Computed values

- reaction MoBr₄(g) + 4/3 SiH₃CH₃(g) → Mo(s) + 4/3 SiBr₃CH₃(g) + 2 H₂(g), per Mo atom deposited: ωB97M-V with measured sublimation enthalpies (remark: this method missed its lab check) reaction enthalpy ΔH at T = 298 K -3.64 eV